{"compound": "RuCu₄Al₁₀", "space_group": "I4/mmm", "system": "neutral vacancy on the Al sublattice (site 2 of 3), 30 atoms/cell", "method": "r2SCAN", "average nearest-neighbor outward relaxation at the defect site [Å]": -0.008, "max. displacement of host atoms [Å]": 0.102}